First-principles data

Task: estimate the r²SCAN+rVV10 result for a neutral O interstitial in AlLiRb₂H₆ (P-3m1) (60-atom host supercell, chemical potentials taken from the elemental phases).
Answer: formation energy -3.87 eV

Task: estimate the HSE result for a neutral C vacancy defect (site 2 of 2) in Nb₂TaSc₃C₆ (C2/m) (36-atom host supercell, chemical potentials taken from the elemental phases) (remark: doubtful: it includes the strain energy of another functional's geometry).
Answer: formation energy 0.56 eV

Task: estimate the SevenNet-0 (machine-learned potential) result for a neutral Ti vacancy defect (site 2 of 4) in CrTi₈WC₁₀ (C2/m) (40-atom host supercell, chemical potentials taken from the elemental phases).
Answer: formation energy 6.88 eV

Q: What does r²SCAN+D3(BJ) give for a neutral S vacancy defect (next to 3 W) in WTaS₄ (P-6m2) (24-atom host supercell, chemical potentials taken from the elemental phases)?
A: The formation energy is 3.89 eV.

Q: What does SCAN+rVV10 give for a neutral Se vacancy defect (site 1 of 6) in Mo₃WS₂Se₆ (Pm) (24-atom host supercell, chemical potentials taken from the elemental phases) (remark: doubtful: it includes the strain energy of another functional's geometry)?
A: The formation energy is 2.98 eV.

Q: What does r²SCAN give for a neutral Pd vacancy defect in PdFe₃Ti₄ (P4/mmm) (32-atom host supercell, chemical potentials taken from the elemental phases) (remark: doubtful)?
A: The formation energy is 2.13 eV.

Task: estimate the rVV10 result for a neutral Se vacancy defect (site 2 of 6) in Hf₂Se₃Te (Cm) (36-atom host supercell, chemical potentials taken from the elemental phases).
Answer: formation energy 3.40 eV

Q: What does r²SCAN+SOC give for a neutral Mg-on-Rh antisite (site 2 of 4) in Rh₈LaMg₃ (Cm) (36-atom host supercell, chemical potentials taken from the elemental phases) (remark: doubtful: it includes the strain energy of another functional's geometry)?
A: The formation energy is -0.17 eV.

Task: estimate the PET-OMat-S (machine-learned potential) result for a neutral Zn vacancy (next to 4 Se) in CdZn4SSe4 (I-4m2) (30-atom cell, from the pure elements).
Answer: formation energy 3.06 eV

Task: estimate the r²SCAN result for a neutral Sn-on-S antisite (next to 3 Sn) in a sheet of PtSn₂S₆ (27-atom host supercell, chemical potentials taken from the elemental phases).
Answer: formation energy 3.00 eV

Task: estimate the MACE-MPA-0 (machine-learned potential) result for a neutral Ba-on-Pb antisite (site 1 of 2) in BaPb2Ti3O9 (Pm) (30-atom cell, from the pure elements).
Answer: formation energy -3.71 eV

Q: What does r²SCAN give for a neutral Ga-on-Ir antisite (site 1 of 2) in GaIr₄Sc₅ (P4/mmm) (40-atom host supercell, chemical potentials taken from the elemental phases) (remark: doubtful: it includes the strain energy of another functional's geometry)?
A: The formation energy is 1.07 eV.

Q: What does r²SCAN give for a neutral Al-on-Au antisite (next to 4 Al and 8 Pd) in AlAu₃Pd₄ (I4/mmm) (32-atom host supercell, chemical potentials taken from the elemental phases)?
A: The formation energy is -2.22 eV.

Task: estimate the GGA-PBEsol result for a neutral O vacancy in rutile HfO2 (P42/mnm) (24-atom cell, Hf-rich).
Answer: formation energy 1.69 eV

Task: estimate the HSE result for a neutral Zn vacancy defect (site 2 of 2) in Zn₂CuAg (I-4m2) (36-atom host supercell, chemical potentials taken from the elemental phases) (remark: doubtful: it includes the strain energy of another functional's geometry).
Answer: formation energy 0.46 eV

Task: estimate the GGA-PBEsol result for a neutral Mn vacancy defect in Al₂Au₄Mn (I4/mmm) (28-atom host supercell, chemical potentials taken from the elemental phases).
Answer: formation energy 0.85 eV